Compound	Symmetry	Method	Remark	ΔH<sub>f</sub> [eV/atom]
cubic Rb<sub>3</sub>VO<sub>4</sub> (rubidium orthovanadate)	P-43m	DFT (PBEsol)	-	-2.11
tetragonal ZnSnSb<sub>2</sub> (zinc tin antimonide)	I-42d	N12	-	-0.03
rhombohedral Ga<sub>2</sub>AlB<sub>2</sub>Sb<sub>5</sub>	R3m	vdW-DF-cx	-	0.22
orthorhombic ordered LaPtSb<sub>0.25</sub>As<sub>0.75</sub>	Imm2	DFT (LDA)	doubtful: it includes the strain energy of another functional's geometry	-1.25